Calculations on a bilayer of α-In2Se3-type Al2Se3 (fourfold side down) in AbBcA CaAbC stacking (registry given bottom first, anions in caps) with r²SCAN+rVV10 (remark: rough, as the gap is nearly or fully closed) yield an interlayer spacing between the facing atomic planes of 3.362 Å, an interlayer shear mode of rigid layers of 12.6 cm-1 and an interlayer breathing mode of rigid layers of 26.1 cm-1.

With r²SCAN ΔSCF, we obtain for a Zn atom (with a share of the trapped electrons; neighbours O at 1.94, 1.95 and 2.07 Å; nearest metal Zn at 2.42 Å; 4.34 Å from the defect) at interstitial H (charge -1; as a hydroxyl; nearest metals Zn at 2.4 Å, Zn at 2.4 Å, In at 2.6 Å, Zn at 2.7 Å and In at 2.9 Å) in amorphous indium zinc oxide with an atomic In:Zn ratio of 1:5 (remark: not checked against measurements; a learned potential made the glass; it may ionize in a larger cell; metals trap two of the electrons, and in HSE06 such forms are almost never as stable as charge +1; without the cell's charged background, about 0.2 eV higher per unit of positive charge) a core-level Zn 2p binding-energy shift (relative to its element's mean in the defect-free film) of 0.03 eV.

Calculations on He trapped at a vacancy of Ni in Ni3Si in Pm-3m (He next to 8 Ni and 4 Si) with DFT (r2SCAN) (remark: rough, from a coarse k-mesh) yield a relaxation volume of 0.9 Å³.

Calculations on the reaction Rh(hfac)(CO)2* → Rh(CO)2* + hfac* on Rh(211) precovered with 1.1 hfac per nm² (1.78 nm² cell, hfac: hexafluoroacetylacetonate) with optB88-vdW//rev-vdW-DF2 (remark: the same calculation in rev-vdW-DF2 missed its lab check on clean surfaces' barriers; DFT didn't follow the whole path) yield an activation barrier from the adsorbed reactant of 1.42 eV and an energy of the transition state relative to the gas-phase reactant of -1.94 eV.

With r²SCAN+rVV10, we obtain for the band of the bend of OH bonded to three Y (the higher in wavenumber of 2 such; one mode per cell) at the reacting site after the step O-H* + MoO2Cl2 → O-MoO2Cl* + HCl on hydroxylated bixbyite Y2O3(111), with 3.1 bridging OH per nm² (1.9 nm² cell) (remark: not checked against measurements; the product may have lower forms) an infrared intensity (per cell, field normal to the surface) of 1.7 km/mol.

Calculations on interstitial O atom in the vicinity of the a-HfO2/a-In2O3 interface (in amorphous In2O3, 5.0 Å away from interface 2, relaxed coordination 2 × In + 1 × O in charge state +2 and 3 × In in charge state -2) with hybrid DFT (HSE06) (remark: one site in one model; this method missed its lab check) yield an isotropic O-17 hyperfine coupling of the atom with the most spin (charge state -1) of -45.5 MHz.

Calculations on SiH(CH3)3 adsorbed on Ru(0001) already carrying 5.9 CH3 adsorbates per square nanometre (lateral cell area: 1.02 nm²) with optB88-vdW//rev-vdW-DF2 (remark: the same calculation in rev-vdW-DF2 missed its lab check on clean surfaces; an adsorbed state may be short-lived) yield an adsorption energy (negative if bound) of -0.75 eV.

With binary-encounter-Bethe (BEB) theory on G0W0 levels//ωB97X-D3(BJ), we obtain for gaseous AgF2 (name: silver difluoride) (remark: not checked against measurements) an electron-impact ionization rate coefficient (Maxwellian electrons, kT = 2 eV) of 4.8e-17 m³/s, an electron-impact ionization rate coefficient (Maxwellian electrons, kT = 3 eV) of 6.2e-16 m³/s, an electron-impact ionization rate coefficient (Maxwellian electrons, kT = 5 eV) of 5.7e-15 m³/s and an electron-impact ionization rate coefficient (Maxwellian electrons, kT = 10 eV) of 3.8e-14 m³/s.